Simulation summary

compound & symmetry & case & method & remark & result \\
\hline
CuLiO & I4/mmm, tetragonal & C$_\text{O}$ defect & HSE06 & - & E(0/-) - E$_{VBM}$ 1.19 eV; E$_{CBM}$ - E(0/-) 1.11 eV \\
GeLi$_4$O$_4$ & Cmcm, orthorhombic & Mg$_\text{Li}$ defect, crystallographic site 8e at (0.16, 0, 0), synthesis conditions most favoring the defect & r2SCAN with HSE06 band edges & - & defect formation energy at the valence band maximum (q = +1) -2.64 eV; defect formation energy at the valence band maximum (q = -1) 8.52 eV \\
CaP$_2$SrZn & Cmc2$_1$, orthorhombic & V$_\text{Ca}$ defect & HSE06 & further charges may be stable & E(2+/-) - E$_{VBM}$ 0.05 eV; E$_{CBM}$ - E(2+/-) 0.96 eV; E(-/2-) - E$_{VBM}$ 0.09 eV; E$_{CBM}$ - E(-/2-) 0.92 eV \\
Mg0.875Ni0.125S & Fm-3m & random alloy & r2SCAN & - & average magnesium–sulfur nearest-neighbour (NN) separation 2.59 Å; average nickel–sulfur nearest-neighbour (NN) separation 2.51 Å \\
huntite-type YGa3(BO3)4 & R32 & (10-11) surface, ending in 2 O over Ga, from the bulk band edges & HSE06 & - & electron affinity χ 2.11 eV \\
AgLa$_3$O$_6$ & P2/m, monoclinic & V$_\text{O}$ defect, site 2l at 0.5 0.25 0.5, in equilibrium with the phases into which the crystal would decompose & r2SCAN with HSE06 band edges & further charges may be stable & defect formation energy at the valence band maximum (q = +2) -1.90 eV \\
Se$_3$SiY & P2$_1$/c, monoclinic & V$_\text{Si}$ defect & HSE06 & further charges may be stable & E(+/0) - E$_{VBM}$ 0.36 eV; E$_{CBM}$ - E(+/0) 2.36 eV; E(0/2-) - E$_{VBM}$ 1.18 eV; E$_{CBM}$ - E(0/2-) 1.54 eV; E(2-/4-) - E$_{VBM}$ 2.41 eV; E$_{CBM}$ - E(2-/4-) 0.31 eV \\
AsSr$_2$(0 0 1) & I4/mmm, tetragonal & top layer a half-occupied layer of Sr, then As & r2SCAN+rVV10 & - & avg. surface energy γ$_s$ 0.64 J/m^2; mean direction-averaged surface stress (tensile positive) 1.2 N/m \\